DFT results

Calculations on orthorhombic W3VC4 in Amm2, no. 38 with PBEsol yield a bulk modulus B of 377 GPa.
Calculations on tetragonal GaAl6Sb7 in I-4m2, no. 119 with PBEsol yield a bulk modulus B of 54 GPa.
With PBEsol, we obtain for triclinic HgTlAlSeTe3 in P1, no. 1 a bulk modulus B of 28 GPa.
Calculations on monoclinic CdZn5STe5 in Cm, no. 8 with Stillinger-Weber (force field) yield a bulk modulus B of 61 GPa.
Calculations on trigonal YPd2CuGa2 in P-3m1, no. 164 with PBEsol yield a bulk modulus B of 117 GPa.
With PBEsol, we obtain for tetragonal Ti3NbW2Al2 in I4mm, no. 107 a bulk modulus B of 162 GPa.
Calculations on tetragonal Ta3Nb2Au in P4/mmm, no. 123 with PBEsol yield a bulk modulus B of 204 GPa.
Calculations on AgInSn2 in P4/mmm with HSE06 yield a bulk modulus B of 49 GPa.